Task: estimate the HISS result for a normal Si–Si bond in the vicinity of the Si(110)-SiO2 interface (model no. 2) (1.8 Å into the Si from interface 2, at a site bonded to 1 O + 3 Si) (remark: one site in one model; shallow levels aren't counted).
Answer: stable defect charge state q from VBM to CBM of Si 0.00 e